crystal; case; functional; remark; result
unsupported (011) nanosheet comprising 8 cationic layers of orthorhombic Pca21-HfO2; polarization axis c, +3% applied biaxial strain, adsorbate-free, faces identified by their as-cleaved polarity; r²SCAN+rVV10; "not checked against measurements; the film left that phase as it relaxed, and what it became depends on the search"; "cation Bader charge averaged over cation layer 7 (layer 1 at the positive polar face) 2.63 e; cation Bader charge averaged over cation layer 8 (layer 1 at the positive polar face) 2.61 e"
a free-standing (011) film of 12 cation layers cut from polar orthorhombic (Pca21) Hf0.5Zr0.5O2; polar axis c, Hf and Zr in alternate planes, with 1 × (F⁻ added on the positive face and O replaced by F on the negative face) per 37 Å² cell; r²SCAN+rVV10; not checked against measurements; "cation Bader charge averaged over cation layer 7 (layer 1 at the positive polar face) 2.67 e; cation Bader charge averaged over cation layer 8 (layer 1 at the positive polar face) 2.67 e; cation Bader charge averaged over cation layer 9 (layer 1 at the positive polar face) 2.67 e; cation Bader charge averaged over cation layer 10 (layer 1 at the positive polar face) 2.67 e; cation Bader charge averaged over cation layer 11 (layer 1 at the positive polar face) 2.69 e; cation Bader charge averaged over cation layer 12 (layer 1 at the positive polar face) 2.62 e"